DFT results

GaMn$_{2}$Pt$_{5}$ [Cmmm]
functional: r2SCAN
calculated band gap: 0.00 eV